With r2SCAN+rVV10, we obtain for the band of the O-H stretch of hydrogen-bonded OH bonded to Si (one mode per cell) at the reacting site before the step O-H* + O-HfI3* → (O)2HfI2* + HI (earlier: HfI4 binds at O-H and loses I as HI) on amorphous SiO2 surface model (OH coverage = 4.1 nm⁻²) (1.5 nm² surface cell) (remark: such values missed their lab check in r2SCAN+rVV10; one small patch, and a learned potential made the glass) a harm. freq. of 3540 cm-1 and a ν̃_harm with H replaced by ²H of 2583 cm-1.